[r2SCAN+rVV10] Sc2GeSe in #141: net magnetic moment μ = 0.0 Bohr magnetons per atom
[r2SCAN] terbium antimonide in #221 (remark: 4f moments left out): net magnetic moment μ = 0.0 Bohr magnetons per atom
[r2SCAN] scheelite-type barium molybdate: net magnetic moment μ = 0.0 Bohr magnetons per atom
[HSE06] Sr3GaN3 in #176: net magnetic moment μ = 0.0 Bohr magnetons per atom
[r2SCAN] HfSe5 in #63: net magnetic moment μ = 0.0 Bohr magnetons per atom
[r2SCAN] La5CO4 in Immm: net magnetic moment μ = 0.0 Bohr magnetons per atom
[HSE06] Ag2CdGeS4 in #121: net magnetic moment μ = 0.0 Bohr magnetons per atom
[r2SCAN] NiPt3Si4 in #6: net magnetic moment μ = 0.0 Bohr magnetons per atom
[r2SCAN+rVV10] Rb2Bi2O5 in #123: net magnetic moment μ = 0.0 Bohr magnetons per atom
[r2SCAN] TaPd2 in #71: net magnetic moment μ = 0.0 Bohr magnetons per atom
[optB86b-vdW] Y2InSi2 in P4/mbm: net magnetic moment μ = 0.0 Bohr magnetons per atom
[r2SCAN+rVV10] Ba5Bi3O in #62: net magnetic moment μ = 0.0 Bohr magnetons per atom
[r2SCAN+rVV10] strontium trisulfide in #41: net magnetic moment μ = 0.0 Bohr magnetons per atom
[r2SCAN] La3Pd4 in #148: net magnetic moment μ = 0.0 Bohr magnetons per atom
[r2SCAN] Cu6CdFe2Sn3S12 in #82: net magnetic moment μ = 0.0 Bohr magnetons per atom
[r2SCAN+rVV10] MgAs2 in I4122: net magnetic moment μ = 0.0 Bohr magnetons per atom
[r2SCAN+U] Cu2Zn3(AsO4)4 in #1: net magnetic moment μ = 0.0 Bohr magnetons per atom
[r2SCAN+U+rVV10] Ge2Te3 in #12: net magnetic moment μ = 0.0 Bohr magnetons per atom
[HSE06+D3] strontium hydroxychloride in #186: net magnetic moment μ = 0.0 Bohr magnetons per atom
[HSE06] NaTi2(AsO4)3 in R-3c: net magnetic moment μ = 0.0 Bohr magnetons per atom
[r2SCAN] Hf3Al in #194: net magnetic moment μ = 0.0 Bohr magnetons per atom
[r2SCAN] SrBe3O4 in #190: net magnetic moment μ = 0.0 Bohr magnetons per atom
[r2SCAN] cryolite-type sodium hexafluorochromate(III) (remark: the magnetic order is undecided): net magnetic moment μ = 0.3 Bohr magnetons per atom
[PBE0] Hf7SiO16 in #1: net magnetic moment μ = 0.0 Bohr magnetons per atom